Simulation summary

Crystal, Symmetry, Case, Theory, Volume [Å³ per atom]
YCuTe2, C2/m, -, HSE06, 28
Zn2STe, I-42d, -, LDA, 23
Co5Pd3, Pmm2, -, PET-OMat-S (machine-learned potential), 13
Ge5C7, Cm, -1.2% biaxial strain in the (001) plane, PBEsol, 11